HSE06 hybrid DFT gives WSi (P2_13, #198) an E_form of -0.2 eV per atom.

DFT-LDA predicts that Sc2InS (R3m) has an E_form of -1.3 eV per atom.

r2SCAN meta-GGA gives LaYCu2 (P4/mmm, #123) an E_form of -0.2 eV per atom.

HSE06 hybrid DFT predicts that hexagonal antiperovskite Ba3NBi has an E_form of -0.9 eV per atom.

OFR2 predicts that Ti2RhPtZn2 (P-6m2, #187) has an E_form of -0.6 eV per atom.

DFT-LDA gives Sn2O3 (P2_1/c, #14) (remark: doubtful: it includes the strain energy of another functional's geometry) an E_form of -1.8 eV per atom.

DFT-LDA gives Mg5STe4 (I-4, #82) an E_form of -0.9 eV per atom.

BEEF-vdW gives Au5In (R32, #155) an E_form of -0.1 eV per atom.

r2SCAN meta-GGA predicts that CaAu2Si2 (I4/mmm) has an E_form of -0.5 eV per atom.

DFT (PBEsol) gives GaSiO3 (P-31m, #162) an E_form of -2.2 eV per atom.

HSE06 hybrid DFT predicts that Pd2AuSn (Fm-3m, #225) (remark: doubtful: it includes the strain energy of another functional's geometry) has an E_form of -0.5 eV per atom.

HSE06 hybrid DFT gives BaBi2O6 (P-31m, #162) an E_form of -1.3 eV per atom.

DFT (PBEsol) gives CuPt3 (Pmmm, #47) an E_form of -0.1 eV per atom.

DFT-LDA gives Cd3Ga3As3SeS2 (Cm, #8) (remark: doubtful: it includes the strain energy of another functional's geometry) an E_form of -0.5 eV per atom.

HSE06 hybrid DFT predicts that ZnCd4Se5 (I-4, #82) has an E_form of -0.8 eV per atom.

N12 predicts that In3Ga2B2P7 (R3m, #160) (remark: doubtful: it includes the strain energy of another functional's geometry) has an E_form of 0.0 eV per atom.

RPA@r2SCAN gives PoSe2 (C2/m, #12) an E_form of -0.1 eV per atom.

r2SCAN meta-GGA predicts that ZrTi2PtO (I4/mcm, #140) has an E_form of -1.7 eV per atom.

DFT-LDA predicts that SnWPt2S4Se4 (C2/m, #12) (remark: doubtful: it includes the strain energy of another functional's geometry) has an E_form of -0.5 eV per atom.

MACE-MPA-0 (machine-learned potential) gives Ta2NbC3 (Immm, #71) an E_form of -0.6 eV per atom.

DFT-LDA predicts that CuAl2AsS2 (I-4m2) has an E_form of -0.8 eV per atom.

MACE-MPA-0+D3(BJ) (machine-learned potential) gives La2GaCu3O6 (C2/m, #12) an E_form of -2.0 eV per atom.

HSE06 hybrid DFT gives V4CrFe3 (C2, #5) an E_form of 0.5 eV per atom.

Experimentally, ScB2 (P6/mmm) has a formation enthalpy of -63.3 kcal/mol, or -0.915 eV/atom (298 K). r2SCAN meta-GGA predicts that AlB2-type ScB2 has an E_form of -0.9 eV per atom.

PET-OMat-S (machine-learned potential) gives CdSiN2 (I-4m2, #119) an E_form of 0.5 eV per atom.

MACE-MPA-0 (machine-learned potential) gives NbNi2 (I4/mmm, #139) an E_form of -0.3 eV per atom.

DFT (PBEsol) gives YScCTe (P-6m2, #187) an E_form of -0.9 eV per atom.

DFT (PBEsol) gives InRu2Al3 (P4/mmm, #123) an E_form of -0.4 eV per atom.

SevenNet-0 (machine-learned potential) gives BaGeP2 (I-42d) an E_form of -0.6 eV per atom.

DFT-LDA gives Cr3Si-type Nb3Sb an E_form of -0.3 eV per atom.

MACE-MPA-0 (machine-learned potential) gives Sr2BiNbO6 (R-3, #148) an E_form of -2.6 eV per atom.

WC predicts that Ba3MgN (Pm-3m, #221) has an E_form of -0.2 eV per atom.